First-principles data

Q: What does optB86b-vdW give for MoSb2 [Pnnm, #58] (cell parameters taken from CrSb2)?
A: The mean density of states in a window of roughly ±0.4 eV centred on EF is 0.792 states/eV per atom.

Q: What does GGA-PBEsol give for K4SnS4 [P-43m]?
A: The average volume per atom is 29.8 Å^3/atom.

Task: estimate the GGA-PBEsol result for zinc-blende Si0.5Ge0.5.
Answer: longitudinal wave speed cL in a polycrystal 6.330 km s⁻¹, transverse acoustic velocity vT in polycrystalline form 3.822 km s⁻¹ and Debye temperature derived from elastic moduli 454.2 K

Q: What does SevenNet-0 (machine-learned potential) give for an atomically thin sheet of AsCrSe4 (in-plane strain: -3%, biaxial)?
A: The strain-induced change in total energy is 10.39 meV per atom and the average in-plane stress (tensile positive) is -1.533 N/m.